| Formula | Space group | System | Functional | Remark | Result | measured |
|---|---|---|---|---|---|---|
| S4Se4VW3 | P3m1 | neutral sulfur monovacancy (site 2 of 4), 36-atom supercell | PBEsol+DMFT | - | largest lasting moment of a d shell in the paramagnet 0.737 μB; largest instantaneous moment of a d shell 1.909 μB | - |
| δ-Al3Pd2 | P-3m1 | substitutional indium on the palladium site, sublattice concentration 1/18 | rev-vdW-DF2 | - | density of states within about 0.4 eV of the Fermi level 0.222 states/eV per atom | - |
| CsRbMgSn | Amm2 | neutral Mg vacancy, 32-atom cell | r2SCAN+D3(BJ) | - | net spin moment of the cell 2 μB; largest spin moment on one atom 0.311 μB | - |
| (001)-oriented Ag6MgPd2 surface | C2/m | 18.0 Å thin film | BLYP | - | computed band gap 0.0 eV | - |
| O2Si | P6322 | substitutional rhenium on the silicon site, sublattice concentration 1/12 | r2SCAN meta-GGA | doubtful: the cell's symmetry or starting geometry may have kept it from a lower structure | substitution energy 8.4 eV | - |
| Cu2Mg | P63/mmc | - | r2SCAN meta-GGA | - | lattice constant a 4.943 Å; lattice constant c 7.967 Å; density 5.965 g/cm³; mean distance to the nearest neighbour 2.578 Å; shortest distance between two atoms 2.434 Å | Cu2Mg (Fd-3m): density = 5.76 g/cm³ (single crystal, 298 K) |
| (100)-oriented MoSiZr surface | Pnma | 10.4 Å thin film | PET-OMat-S (machine-learned potential) | - | surface energy 2.6 J/m² | - |
| TaMo7 | R-3m | - | DFT (PBEsol) | - | density of states within about 0.2 eV of the Fermi level 0.468 states/eV per atom; shear modulus (Hill average) 126.5 GPa; Young's modulus (Hill average) 328.7 GPa; elastic constant C11 433.5 GPa; elastic constant C12 183.6 GPa; elastic constant C13 200.3 GPa | - |
| AsP3 | Cm | - | r2SCAN+rVV10 | - | density of states within about 0.2 eV of the Fermi level 0.061 states/eV per atom | - |
| La3Lu4S12Sc | Pm | - | DFT (PBEsol) | - | formation energy -2.1 eV per atom | - |
| AgLaO | P4/nmm | substitutional manganese on the silver site, sublattice concentration 1/8 | HSE06 hybrid DFT | doubtful: it includes the strain energy of another functional's geometry | substitution energy 0.8 eV | - |
| Br3ClI2Rb2W | Fmm2 | - | mBEEF | - | formation energy -1.1 eV per atom | - |